## amorphous In-Ga-Zn-O (In:Ga:Zn = 2:3:1), O atom (bonded to 1 In and 2 Ga at 1.80 to 2.15 Å), defect-free, melt-quenched sample 3
HSE06 on r2SCAN geometries results
remark: such values missed their lab check; a learned potential made the glass
¹⁷O quadrupole coupling C_Q (eQV_zz/h): 4.24 MHz

## amorphous In-Ga-Zn-O (In:Ga:Zn = 1:4:1), O atom (bonded to 2 Ga and 1 Zn at 1.84 to 2.00 Å), defect-free, melt-quenched sample 8
r2SCAN meta-GGA results
remark: such values missed their lab check; a learned potential made the glass
¹⁷O quadrupole coupling C_Q (eQV_zz/h): 5.27 MHz
asymmetry parameter η of the electric field gradient tensor: 0.54

## a-InZnO (In:Zn = 1:5), O atom (bonded to 1 In and 3 Zn; 3.51 Å from the defect) at an O vacancy (charge +2; the missing O was bonded to 4 Zn; nearest metals Zn at 1.9 Å, Zn at 1.9 Å, Zn at 2.1 Å, Zn at 2.3 Å and Zn at 3.4 Å)
r2SCAN meta-GGA results
remark: such values missed their lab check; a learned potential made the glass; includes a lasting rearrangement of the glass
¹⁷O quadrupole coupling C_Q (eQV_zz/h): -3.38 MHz
asymmetry parameter η of the electric field gradient tensor: 0.67

## amorphous In-Ga-Zn oxide (In:Ga:Zn = 1:1:4), O atom (neighbours Ga at 1.94 Å (which has 4 O), Ga at 1.94 Å (4 O), Zn at 2.06 Å (4 O), In at 2.25 Å (5 O); 3.15 Å from the defect) at an O vacancy holding two H (charge 0; as two H on metals; the missing O was bonded to 2 In and 2 Zn; nearest metals In at 2.0 Å, Zn at 2.1 Å, Zn at 2.2 Å, In at 2.9 Å and Ga at 3.1 Å)
HSE06 on r2SCAN geometries results
remark: such values missed their lab check; a learned potential made the glass
¹⁷O quadrupole coupling C_Q (eQV_zz/h): -2.57 MHz
asymmetry parameter η of the electric field gradient tensor: 0.52

## non-crystalline Ga₂O₃, O atom (bonded to 3 Ga; 3.60 Å from the defect) at interstitial H (charge -1; as H on metal; nearest metals Ga at 1.6 Å, Ga at 2.0 Å, Ga at 2.7 Å, Ga at 2.9 Å and Ga at 2.9 Å)
HSE06 on r2SCAN geometries results
remark: such values missed their lab check; a learned potential made the glass; usually not the lowest form at this charge
¹⁷O quadrupole coupling C_Q (eQV_zz/h): 5.31 MHz

## amorphous In-Ga-Zn-O (In:Ga:Zn = 3:2:1), O atom (bonded to 1 In and 2 Ga; 2.68 Å from the defect) at interstitial H (charge +1; as a hydroxyl; nearest metals Ga at 2.4 Å, Zn at 2.5 Å, Ga at 2.8 Å, Zn at 2.9 Å and Ga at 3.1 Å)
r2SCAN meta-GGA results
remark: such values missed their lab check; a learned potential made the glass; the sign means little, as η is near 1
¹⁷O quadrupole coupling C_Q (eQV_zz/h): 4.55 MHz
asymmetry parameter η of the electric field gradient tensor: 0.99

## a-InGaO (In:Ga = 1:2), O atom (bonded to 1 In and 2 Ga; 2.14 Å from the defect) at interstitial H (charge +1; as a hydroxyl; nearest metals Ga at 2.4 Å, Ga at 2.4 Å, Ga at 3.0 Å, Ga at 3.1 Å and In at 3.4 Å)
LAK on r2SCAN geometries results
remark: such values missed their lab check; a learned potential made the glass
¹⁷O quadrupole coupling C_Q (eQV_zz/h): 2.83 MHz

## amorphous In-Ga-Zn oxide (In:Ga:Zn = 5:1:6), O atom (neighbours Ga at 1.86 Å (which has 3 O), Zn at 1.96 Å (4 O), Zn at 2.02 Å (5 O), Zn at 2.03 Å (5 O); 2.9 Å from the defect) at an O vacancy (charge 0; the missing O was bonded to 1 In, 1 Ga and 2 Zn; nearest metals Ga at 1.4 Å, Zn at 1.6 Å, Zn at 1.7 Å, In at 2.7 Å and Zn at 3.3 Å)
r2SCAN meta-GGA results
remark: such values missed their lab check; a learned potential made the glass
¹⁷O quadrupole coupling C_Q (eQV_zz/h): -2.95 MHz
asymmetry parameter η of the electric field gradient tensor: 0.76

## low-density amorphous InGaZnO₄ (5.24 g/cm³), O atom (bonded to 1 In and 2 Ga; 3.66 Å from the defect) at an O vacancy holding one H (charge -1; as H on metal; the missing O was bonded to 2 In and 1 Zn; nearest metals In at 1.5 Å, In at 1.8 Å, Zn at 2.1 Å, Ga at 3.3 Å and Zn at 3.5 Å)
r2SCAN meta-GGA results
remark: such values missed their lab check; a learned potential made the glass; it may ionize in a larger cell; metals trap two of the electrons, and in HSE06 such forms are almost never as stable as charge +1
¹⁷O quadrupole coupling C_Q (eQV_zz/h): 3.65 MHz
asymmetry parameter η of the electric field gradient tensor: 0.24

## amorphous Ga-Zn oxide (Ga:Zn = 2:1), O atom (bonded to 3 Ga; 2.63 Å from the defect) at an O vacancy with one H 3.6 Å away (charge -1; as H on metal; the missing O was bonded to 2 Ga and 1 Zn; the metals nearest to the vacant site are Ga at 1.5 Å, Ga at 1.6 Å, Zn at 2.1 Å, Ga at 3.2 Å and Ga at 3.2 Å)
LAK on r2SCAN geometries results
remark: such values missed their lab check; a learned potential made the glass; metals trap two of the electrons; includes a lasting rearrangement of the glass
¹⁷O quadrupole coupling C_Q (eQV_zz/h): 4.43 MHz

## amorphous In-Ga-Zn oxide (In:Ga:Zn = 10:1:1), O atom (bonded to 4 In; 3.95 Å from the defect) at an O vacancy holding one H (charge +1; as H on metal; the missing O was bonded to 1 In, 1 Ga and 1 Zn; nearest metals Ga at 1.8 Å, Zn at 2.0 Å, In at 2.2 Å, In at 3.3 Å and In at 3.7 Å)
HSE06 on r2SCAN geometries results
remark: such values missed their lab check; a learned potential made the glass; the structure isn't a minimum in HSE06
¹⁷O quadrupole coupling C_Q (eQV_zz/h): -3.67 MHz

## a-GaZnO (Ga:Zn = 1:2), O atom (bonded to 1 Ga and 3 Zn at 1.85 to 2.10 Å) (the 2nd highest in coupling of 3 such), defect-free, melt-quenched sample 7
r2SCAN meta-GGA results
remark: such values missed their lab check; a learned potential made the glass; the sign means little, as η is near 1
¹⁷O quadrupole coupling C_Q (eQV_zz/h): -2.06 MHz
asymmetry parameter η of the electric field gradient tensor: 0.91

## a-InZnO (In:Zn = 1:2), O atom (bonded to 2 In and 2 Zn; 2.49 Å from the defect) at an O vacancy with two H 4.1 and 4.2 Å away (charge 0; as two H on metals; the missing O was bonded to 4 In; the metals nearest to the vacant site are In at 2.3 Å, In at 2.6 Å, In at 2.6 Å, In at 2.8 Å and Zn at 3.0 Å)
r2SCAN meta-GGA results
remark: such values missed their lab check; a learned potential made the glass
¹⁷O quadrupole coupling C_Q (eQV_zz/h): 2.87 MHz
asymmetry parameter η of the electric field gradient tensor: 0.09

## a-InGaO (In:Ga = 1:5), O atom (bonded to 1 In and 2 Ga; 3.29 Å from the defect) at an O vacancy (charge 0; the missing O was bonded to 3 Ga; nearest metals Ga at 1.5 Å, Ga at 1.6 Å, Ga at 2.1 Å, Ga at 3.3 Å and Ga at 3.4 Å)
r2SCAN meta-GGA results
remark: such values missed their lab check; a learned potential made the glass
¹⁷O quadrupole coupling C_Q (eQV_zz/h): 5.16 MHz
asymmetry parameter η of the electric field gradient tensor: 0.26

## amorphous In-Ga-Zn-O (In:Ga:Zn = 2:1:3), O atom (bonded to 2 In, 1 Ga and 1 Zn; 3.87 Å from the defect) at interstitial H (charge -1; as H on metal; nearest metals In at 1.9 Å, In at 2.5 Å, In at 2.5 Å, Zn at 2.5 Å and Ga at 2.7 Å)
HSE06 on r2SCAN geometries results
remark: such values missed their lab check; a learned potential made the glass; usually not the lowest form at this charge
¹⁷O quadrupole coupling C_Q (eQV_zz/h): 3.52 MHz

## a-InGaO (In:Ga = 2:1), O atom (bonded to 4 In at 2.13 to 2.25 Å), defect-free, melt-quenched sample 5
HSE06 on r2SCAN geometries results
remark: such values missed their lab check; a learned potential made the glass
¹⁷O quadrupole coupling C_Q (eQV_zz/h): -1.89 MHz

## amorphous In-Ga-Zn-O (In:Ga:Zn = 3:1:1), O atom (bonded to 2 In and 1 Zn; 2.96 Å from the defect) at an O vacancy holding one H (charge +1; as H on metal; the missing O was bonded to 3 In and 1 Zn; nearest metals In at 2.1 Å, In at 2.2 Å, Zn at 2.6 Å, In at 2.7 Å and Zn at 2.9 Å)
LAK on r2SCAN geometries results
remark: such values missed their lab check; a learned potential made the glass
¹⁷O quadrupole coupling C_Q (eQV_zz/h): 4.16 MHz

## a-InGaO (In:Ga = 1:1), O atom (bonded to 2 In and 1 Ga; 2.90 Å from the defect) at interstitial H (charge +1; as a hydroxyl; nearest metals Ga at 2.3 Å, Ga at 2.4 Å, Ga at 2.7 Å, Ga at 2.8 Å and In at 2.9 Å)
LAK on r2SCAN geometries results
remark: such values missed their lab check; a learned potential made the glass
¹⁷O quadrupole coupling C_Q (eQV_zz/h): 4.97 MHz

## a-InZnO (In:Zn = 2:1), O atom (bonded to 3 In and 1 Zn; 2.68 Å from the defect) at an O vacancy (charge +2; the missing O was bonded to 4 In; nearest metals In at 2.4 Å, In at 2.5 Å, In at 2.5 Å, In at 2.7 Å and Zn at 3.5 Å)
HSE06 on r2SCAN geometries results
remark: such values missed their lab check; a learned potential made the glass
¹⁷O quadrupole coupling C_Q (eQV_zz/h): 3.72 MHz

## amorphous Ga-Zn oxide (Ga:Zn = 5:1), O atom (bonded to 2 Ga and 1 Zn; 3.12 Å from the defect) at an O vacancy (charge 0; the missing O was bonded to 1 Ga and 2 Zn; nearest metals Ga at 1.5 Å, Zn at 1.6 Å, Zn at 2.5 Å, Ga at 3.2 Å and Ga at 3.5 Å)
r2SCAN meta-GGA results
remark: such values missed their lab check; a learned potential made the glass
¹⁷O quadrupole coupling C_Q (eQV_zz/h): 4.36 MHz
asymmetry parameter η of the electric field gradient tensor: 0.32

## a-GaZnO (Ga:Zn = 1:1), O atom (bonded to 4 Zn at 1.95 to 2.04 Å), defect-free, melt-quenched sample 7
r2SCAN meta-GGA results
remark: such values missed their lab check; a learned potential made the glass
¹⁷O quadrupole coupling C_Q (eQV_zz/h): -2.91 MHz
asymmetry parameter η of the electric field gradient tensor: 0.47

## a-InGaO (In:Ga = 3:1), O atom (bonded to 3 In; 3.33 Å from the defect) at interstitial H (charge +1; as a hydroxyl; nearest metals Ga at 2.5 Å, In at 2.6 Å, In at 2.9 Å, In at 3.0 Å and In at 3.1 Å)
HSE06 on r2SCAN geometries results
remark: such values missed their lab check; a learned potential made the glass
¹⁷O quadrupole coupling C_Q (eQV_zz/h): 3.68 MHz

## non-crystalline In₂O₃, O atom (bonded to 3 In; 3.70 Å from the defect) at interstitial H (charge -1; as H on metal; nearest metals In at 1.9 Å, In at 2.7 Å, In at 2.9 Å, In at 3.1 Å and In at 3.2 Å)
HSE06 on r2SCAN geometries results
remark: such values missed their lab check; a learned potential made the glass; usually not the lowest form at this charge; the sign means little, as η is near 1
¹⁷O quadrupole coupling C_Q (eQV_zz/h): 2.01 MHz

## amorphous Ga-Zn oxide (Ga:Zn = 1:5), O atom (bonded to 1 Ga and 2 Zn; 2.92 Å from the defect) at an O vacancy holding one H (charge +1; as H on metal; the missing O was bonded to 4 Zn; nearest metals Zn at 1.6 Å, Zn at 2.0 Å, Zn at 2.1 Å, Zn at 2.9 Å and Zn at 3.5 Å)
r2SCAN meta-GGA results
remark: such values missed their lab check; a learned potential made the glass
¹⁷O quadrupole coupling C_Q (eQV_zz/h): 5.43 MHz
asymmetry parameter η of the electric field gradient tensor: 0.38

## amorphous In-Ga-Zn-O (In:Ga:Zn = 1:2:1), O atom (bonded to 1 In, 1 Ga and 2 Zn; 3.95 Å from the defect) at an O vacancy (charge +2; the missing O was bonded to 2 Ga and 2 Zn; nearest metals Ga at 2.1 Å, Zn at 2.2 Å, Zn at 2.5 Å, Ga at 2.6 Å and Ga at 3.4 Å)
HSE06 on r2SCAN geometries results
remark: such values missed their lab check; a learned potential made the glass
¹⁷O quadrupole coupling C_Q (eQV_zz/h): 1.82 MHz

## a-InZnO (In:Zn = 5:1), O atom (bonded to 3 In at 2.08 to 2.12 Å), defect-free, melt-quenched sample 6
r2SCAN meta-GGA results
remark: such values missed their lab check; a learned potential made the glass
¹⁷O quadrupole coupling C_Q (eQV_zz/h): 4.07 MHz
asymmetry parameter η of the electric field gradient tensor: 0.61

## amorphous In-Ga-Zn oxide (In:Ga:Zn = 4:1:1), O atom (bonded to 3 In and 1 Zn at 2.06 to 2.29 Å), defect-free, quenched sample 7
r2SCAN meta-GGA results
remark: such values missed their lab check; a learned potential made the glass; the sign means little, as η is near 1
¹⁷O quadrupole coupling C_Q (eQV_zz/h): -2.58 MHz
asymmetry parameter η of the electric field gradient tensor: 0.91